Simulation summary

Crystal; Space group; System; Method; Result
rhombohedral bismuth ferrite; -; P at the Bi position, 1 out of 8; PBEsol; "calculated widest gap near the Fermi level 0.759 eV; calculated gap between filled and empty levels 0.759 eV"
In3As2Sb; Pmm2; neutral Sb-on-In antisite (site 3 of 4), 24-atom cell; r2SCAN; "mean outward shift of the defect site's first shell of neighbours 0.104 Å; largest shift of a host atom 0.146 Å"